We ran r2SCAN+rVV10 on cation-codoped polar orthorhombic ZrO<sub>2</sub> containing Ca (6.25% of cation sites) and Nb (12.5% of cation sites) (stress-free, one quasi-random Zr26Nb4Ca2O64 cell) and found that its Z*(Nb), mean is 6.23 e, its Z*(Zr), mean is 5.42 e, its Z*(Ca), mean is 2.58 e and its Z*(O), mean is -2.67 e. We ran r2SCAN+rVV10 on monoclinic (P21/c) HfO2 with Ba on 6.25% of the cation sites and Nb on 12.5% of the cation sites (stress-free, one quasi-random Hf26Nb4Ba2O64 cell) and found that its Z*(Nb), mean is 6.07 e, its Z*(Hf), mean is 5.23 e, its Z*(Ba), mean is 2.91 e and its Z*(O), mean is -2.59 e.